DFT results

Calculations on Na2CuSb (Cmcm) (temperature: 600, doping: 19) with r²SCAN yield a conductivity mass with 10¹⁹ electrons per cm³ at 600 K of 0.37 mₑ, a complexity factor with 10¹⁹ electrons per cm³ at 600 K of 2.2, a peak power factor with electrons at 600 K for 10 fs along the best axis of 57.7 μW/(cm K²), a conductivity mass with 10¹⁹ holes per cm³ at 600 K of 0.71 mₑ, a complexity factor with 10¹⁹ holes per cm³ at 600 K of 2.3 and a peak power factor with holes at 600 K for 10 fs along the best axis of 81.3 μW/(cm K²).

Calculations on SrMgH4 (Cmc2_1) with HSE06, of the electrons alone, at long wavelengths yield a birefringence of 0.020 and a refractive index of 1.945.